Computed values

Task: estimate the PET-OMat-S (machine-learned potential) result for B1 C1 U1 (Cmcm) (biaxial ε$_{∥}$ = +1.6%, (001) plane).
Answer: ΔE vs. the undeformed cell 7.446 meV/atom and average of the two in-plane principal stresses (tension taken as positive) 6.117 GPa

Task: estimate the MACE-MPA-0+D3(BJ) (machine-learned potential) result for Cs1 Na1 S2 Zn1 (C2/c) (+3% [100] uniaxial strain, lateral dimensions fixed).
Answer: ΔE vs. the undeformed cell 2.842 meV/atom and axial stress under uniaxial loading (tensile positive) 1.146 GPa

Q: What does PET-OMat-S (machine-learned potential) give for In2 O4 Yb1 (C2/m) (sheared by +3% between the [0001] and [1-100] axes)?
A: The ΔE vs. the undeformed cell is 1.650 meV/atom and the shear stress σ$_{s}$ is 1.141 GPa.

Task: estimate the GFN1-xTB (tight binding) result for ordered Si$_{0.5}$Ge$_{0.5}$ (P-4m2) (biaxial ε$_{∥}$ = +1%, (100) plane).
Answer: ΔE vs. the undeformed cell 2.103 meV/atom and average of the two in-plane principal stresses (tension taken as positive) 1.437 GPa